Simulation summary

cubic Y2O3 in Ia-3, Hf on Y's site next to interstitial H, charge +1, spin 1/2, on the Y site with 6 O at a mean 2.28 Å, about C1 symmetry / r2SCAN on HSE06 geometries (remark: this charge is never the stable one) / integrated spin density summed over all H sites 0.58 electrons / integrated spin density summed over all Hf sites 0.00 electrons / integrated spin density summed over all O sites 0.42 electrons / integrated spin density summed over all Y sites 0.00 electrons
monoclinic HfO₂ in P2₁/c, no. 14, interstitial hydrogen atom complexed with scandium at the hafnium position, +1 charge state, S = 1/2, symmetry close to C1 / HSE06 hybrid DFT / integrated spin density summed over all H sites 0.00 electrons / integrated spin density summed over all Hf sites -0.03 electrons / integrated spin density summed over all O sites 1.04 electrons / integrated spin density summed over all Sc sites -0.01 electrons